crystal	symmetry	system	functional	remark	result
C14H18O12S2Zn (10-1)	P-1	outermost layer O (out of CH2O2S), subsurface H2O (out of H4O), 2 H (out of H4O), CH2OS (out of CH2O2S) and C, from the bulk band edges	hybrid DFT (HSE06)	-	ionisation energy 7.4 eV
Ca2ZrTiGe2O10	P-1	(110) surface, ending in O over O, O, O and Ca2ZrTiGe2O2	DFT (r2SCAN)	-	surface energy σ 0.8 J/m2
RbZnH2Se2O6Cl	P2/c	nitrogen-on-oxygen substitution, 4g site at (0.25, 0.45, 0.12), under growth conditions most favorable to the defect	r2SCAN with HSE06 band edges	-	energy of formation for net charge +1 with the electron chemical potential at the VBM 3.45 eV; energy of formation for net charge 0 with the electron chemical potential at the VBM 4.26 eV; energy of formation for net charge -1 with the electron chemical potential at the VBM 5.89 eV
GaLaOS2	Pbcm	magnesium-on-gallium substitution, defect formation energy minimized over growth conditions	r2SCAN with HSE06 band edges	further charges may be stable	energy of formation for net charge -1 with the electron chemical potential at the VBM 1.60 eV
Ag3F8	P21/c	(11-1) surface, ending in half a plane of F over F, Ag, half a plane of F and F	DFT (r2SCAN)	-	outward displacement of the outermost F atoms relative to the slab centre -0.07 Å
double perovskite UMgSr2O6	-	vacancy on the oxygen sublattice, site multiplicity 4, Wyckoff letter e, coordinates 0.18 0.21 0.46	r2SCAN with HSE06 band edges	further charges may be stable	unpaired electron count at charge +2 0.00; unpaired electron count at charge +1 1
silver phosphide AgP15	P-1	silicon-on-phosphorus substitution, 2i site at (0.37, 0.55, 0.63), under the growth conditions most favorable for the defect	r2SCAN+rVV10 with HSE06 band edges	-	energy of formation for net charge +1 with the electron chemical potential at the VBM 1.30 eV; energy of formation for net charge 0 with the electron chemical potential at the VBM 1.04 eV; energy of formation for net charge -1 with the electron chemical potential at the VBM 1.78 eV
quadruple perovskite Fe4Cu3YO12 (100)	Im-3	outermost layer a half-occupied layer of Fe, subsurface 2 O, from the bulk band edges	r2SCAN+U	-	electron affinity χ 5.6 eV
nickel(II) hydroxide (01-13)	P-3m1	outermost layer 0.5 H (out of NiH2), subsurface a half-occupied layer of O, Ni0.5H0.5 (out of NiH2), a half-occupied layer of O, a half-occupied layer of O, Ni0.5H1.5 (out of NiH2), a half-occupied layer of O, O, NiH1.5 (out of NiH2) and O, from the bulk band edges	r2SCAN+U+rVV10	-	ionisation energy 4.4 eV
Sm-Au-Al compound SmAu2Al2	P4/nmm	(112) facet, outermost layer AuAl, subsurface Sm2Au2Al2	DFT (r2SCAN)	-	outward displacement of the outermost Al atoms relative to the slab centre -0.03 Å; outward displacement of the outermost Au atoms relative to the slab centre -0.34 Å
Li2PtI6O18	P3	hydrogen interstitial defect	r2SCAN with HSE06 band edges	further charges may be stable	emission FWHM at 300 K for hole capture in charge state 0 0.64 eV
lithium niobate-type magnesium titanate	-	lithium-on-magnesium substitution	r2SCAN with HSE06 band edges	-	zero-phonon line energy E_ZPL for capture of an electron by the defect with charge 0 4.18 eV; reorganization energy for electron capture by the q = 0 defect 1.22 eV; mean phonon energy ħω for electron capture at q = 0 60 meV; lower bound on the Huang–Rhys factor S for electron capture in charge state 0 20.4; classical CC-diagram barrier to nonradiative electron trapping by a defect of charge 0 1.80 eV; PL peak position for radiative electron capture by the 0 charge state 2.96 eV
magnesium tin fluoride MgSnF4	C2	-	r2SCAN+rVV10	-	monolayer electron affinity χ 1.33 eV; monolayer thickness between outermost atomic centers 4.80 Å; bulk interlayer spacing 6.20 Å; distance of closest approach between atoms of different layers 2.59 Å
CrS2	P63/mmc	-	r2SCAN+rVV10	-	monolayer thickness between outermost atomic centers 2.91 Å; strain ε of the layer when freed from the bulk 0.0 %; bulk interlayer spacing 6.08 Å; distance of closest approach between atoms of different layers 3.64 Å
thulium platinum silicide TmPt2Si2	I4/mmm	(103) facet, outermost layer Pt, subsurface Si	DFT (r2SCAN)	-	outward displacement of the outermost Pt atoms relative to the slab centre -0.41 Å
Nb2Ir2GaSb	I-42d	Nb vacancy	hybrid DFT (HSE06)	further charges may be stable	transition level ε(0/1+) measured from the VBM 0.55 eV; transition level ε(0/1+) measured down from the CBM 0.43 eV; transition level ε(2−/0) measured from the VBM 0.58 eV; transition level ε(2−/0) measured down from the CBM 0.39 eV; transition level ε(3−/2−) measured from the VBM 0.74 eV; transition level ε(3−/2−) measured down from the CBM 0.23 eV
thallium(I) oxide	R-3m	-	r2SCAN+rVV10	-	monolayer IP 5.07 eV; monolayer electron affinity χ 3.90 eV; monolayer thickness between outermost atomic centers 3.05 Å; strain ε of the layer when freed from the bulk -0.6 %; bulk interlayer spacing 6.39 Å; distance of closest approach between atoms of different layers 3.91 Å
4H-silicon carbide	-	hydrogen interstitial defect neighboring a chlorine-on-carbon substitution	hybrid DFT (HSE06)	-	binding energy Eb (Fermi energy at mid-gap, energy released on pairing) 2.02 eV; binding energy Eb (Fermi energy at the conduction band edge, energy released on pairing) 0.73 eV; binding energy Eb (neutral pair from neutral constituents, energy released on pairing) 2.87 eV
monoclinic zirconium dioxide	P2_1/c	tantalum-on-zirconium substitution neighboring a scandium-on-zirconium substitution	DFT (r2SCAN)	-	binding energy Eb ((Sc_Zr–Ta_Zr)[0] from Sc_Zr[1−] + Ta_Zr[1+], energy released on pairing) 0.24 eV; binding energy Eb ((Sc_Zr–Ta_Zr)[1−] from Sc_Zr[1−] + Ta_Zr[0], energy released on pairing) 0.05 eV
lanthanum indium sulfide LaInS3	Pnma	chromium-on-indium substitution	r2SCAN with HSE06 band edges	-	unpaired electron count at charge +2 3; unpaired electron count at charge 0 3
MgSnN2	I-42d	Li on Mg's site, in equilibrium with the phases into which the crystal would decompose	r2SCAN with HSE06 band edges	-	defect formation enthalpy with the Fermi energy at midgap 2.13 eV
Na6MgS4	P63mc	P on S's site, site 2b at 1/3 2/3 0.06	r2SCAN with HSE06 band edges	-	unpaired electron count at charge +3 0.00; unpaired electron count at charge +2 1; unpaired electron count at charge +1 0.00; unpaired electron count at charge 0 1; unpaired electron count at charge -1 0.00
europium uranium iodide EuUI6	C2/c	-	r2SCAN+rVV10	-	monolayer IP 5.37 eV; monolayer electron affinity χ 5.26 eV; M_tot (monolayer) 9 μB per formula unit; monolayer thickness between outermost atomic centers 3.60 Å; bulk interlayer spacing 7.01 Å; distance of closest approach between atoms of different layers 4.24 Å
rock-salt zirconium carbide	-	dilute Al solute	DFT (r2SCAN)	it replaces Zr	E_sol at the solubility limit 2.72 eV; solute relaxation volume -4.7 Å³ per solute atom
sapphire (aluminum oxide)	-	hydrogen interstitial defect neighboring a zirconium-on-aluminum substitution	hybrid DFT (HSE06)	-	binding energy Eb ((Zr_Al–H_i)[2+] from Zr_Al[1+] + H_i[1+], energy released on pairing) -0.24 eV; binding energy Eb ((Zr_Al–H_i)[0] from Zr_Al[1+] + H_i[1−], energy released on pairing) 2.22 eV; binding energy Eb ((Zr_Al–H_i)[1−] from Zr_Al[0] + H_i[1−], energy released on pairing) 1.38 eV; binding energy Eb ((Zr_Al–H_i)[2−] from Zr_Al[1−] + H_i[1−], energy released on pairing) 0.75 eV
Sc3Ir4Zn	P4/mmm	(110) surface, ending in Sc3Ir4Zn over Sc3Ir4Zn	DFT (r2SCAN)	-	surface energy σ 2.1 J/m2
Y-Ni-Pb compound YNiPb	Pnma	(100) facet, outermost layer Y, subsurface NiPb	DFT (r2SCAN)	-	work function 2.7 eV
titanium tin oxide TiSnO4	I4_1md	self-trapped electron	DFT (r2SCAN)	-	stabilisation energy of the self-trapped state 0.11 eV; energy level below the conduction band minimum 0.85 eV; lattice deformation energy 0.74 eV; hopping energy barrier E_hop 0.11 eV
SbAs3Te6	P2_1/m	vacancy on the arsenic sublattice, Wyckoff position 2e (0.58, 0.25, 0.63), at the chemical potential limit most favorable to the defect	r2SCAN+rVV10 with HSE06 band edges	-	energy of formation for net charge +1 with the electron chemical potential at the VBM 0.27 eV; energy of formation for net charge -1 with the electron chemical potential at the VBM 1.13 eV; energy of formation for net charge -3 with the electron chemical potential at the VBM 1.45 eV
pyroxene ZnCaGe2O6	-	vanadium-on-zinc substitution	hybrid DFT (HSE06)	-	transition level ε(2+/3+) measured from the VBM 0.01 eV; transition level ε(2+/3+) measured down from the CBM 4.50 eV; transition level ε(1+/2+) measured from the VBM 1.48 eV; transition level ε(1+/2+) measured down from the CBM 3.02 eV; transition level ε(0/1+) measured from the VBM 3.81 eV; transition level ε(0/1+) measured down from the CBM 0.69 eV
TaI2Cl3	P-1	vacancy on the iodine sublattice, 2i site at (0.5, 0.61, 0.35), in equilibrium with the host's decomposition products	r2SCAN+rVV10 with HSE06 band edges	further charges may be stable	defect formation enthalpy with the Fermi energy at midgap 0.83 eV
Sr2YAlTe5	Cmc21	Al vacancy	hybrid DFT (HSE06)	further charges may be stable	transition level ε(1+/2+) measured from the VBM 0.01 eV; transition level ε(1+/2+) measured down from the CBM 1.75 eV; transition level ε(1−/1+) measured from the VBM 0.62 eV; transition level ε(1−/1+) measured down from the CBM 1.14 eV; transition level ε(3−/1−) measured from the VBM 1.21 eV; transition level ε(3−/1−) measured down from the CBM 0.56 eV